DFT results

At the the learned potential PET-OMATPES, at its own relaxed structure and not DFT's level, trigonal CrIn₂O₃ [P3̄] shows a volume after relaxation with a machine learning potential of 14.29 A^3/atom, a MLIP formation energy (MLIP-relaxed structures) of -1.742 eV atom⁻¹ and a ΔE_MLIP vs. competing phases (all phases MLIP-relaxed) of 54 meV per atom.

At the r2SCAN+rVV10 level, triclinic TaC₂O₆ [P1̄] shows a calculated density of 4.32 g/cm3, an energy relative to competing phases of 59 meV per atom and an energy of cohesion of 6.50 eV atom⁻¹.

At the r2SCAN+rVV10 level, rhombohedral Ga₂ZnAs₂ [R3m] shows an enthalpy of formation of -0.29 eV atom⁻¹.

According to r2SCAN+rVV10, tetragonal BiInNb₃ [I4/mmm] has a volume of 20.3 A^3/atom.

At the DFT-r2SCAN level, orthorhombic HfZnF₆ [Pmn2₁] (spin polarisation off) shows a volume of 12.4 A^3/atom.

At the DFT-r2SCAN level, the (320) facet of orthorhombic Ti₂P [Pnnm] shows an E_surf of 2.29 J/m².

At the DFT-r2SCAN level, rhombohedral VTi₃N₄ [R3̄m] shows a bulk modulus B of 282 GPa.

At the DFT-HSE06 level, K14(TeSe2)(PO4)4 [P1] shows a calculated direct band gap of 1.97 eV and a calculated band-gap energy (incl. SOC) of 1.58 eV.

At the optB86b-vdW level, rhombohedral Ga₂GeSi₂Te₃ [R3m] shows a calculated density of 4.92 g/cm3 and an energy relative to competing phases of 46 meV per atom.

At the DFT-r2SCAN level, fluorite cadmium(II) fluoride [Fm3̄m] shows a net magnetic moment μ of 0.00 μB per atom.

According to DFT-r2SCAN, MgVO2 [Fd-3m] has a shear modulus G of 116 GPa and an E-modulus of 286 GPa.

According to r2SCAN+rVV10, tetragonal ZnCdB₂As₄ [I4̄2m] has a calculated density of 5.78 g/cm3, an energy relative to competing phases of 204 meV per atom, an energy of cohesion of 3.46 eV atom⁻¹ and a total density of states (TDOS) at EF of 0.17 per eV per atom.